Calculated properties

1. beta-Si3N4 [P63/m], Ti on Si's site next to interstitial H, charge -2, Cs symmetry, atom: the defect's H, with 2 Si, 1 Ti and 3 N as neighbours: r²SCAN Einstein frequency along the stiffest axis (all other atoms fixed) 1709 1/cm, single-atom vibrational frequency along the axis of intermediate stiffness with all other atoms frozen 1586 1/cm, Einstein wavenumber along the softest principal axis (all other atoms fixed) 1423 1/cm
2. one Sr atom on suspended single-layer h-BN with a double vacancy: r2SCAN+rVV10 (remark: not checked against measurements; leaving the opening costs more) trans-sheet penetration energy barrier measured from the as-landed position 3.75 eV